CH2OH adsorbed on Mo(321) precovered with 6.3 I per nm², 1.11 nm² cell by rev-vdW-DF2 => shortest C-Mo distance (adsorbate C, surface Mo) 2.39 Å, shortest O-Mo distance (adsorbate O, surface Mo) 2.13 Å, d(C–H) in the adsorbate 1.10 Å, d(C–O) in the adsorbate 1.49 Å, d(O–H) in the adsorbate 0.98 Å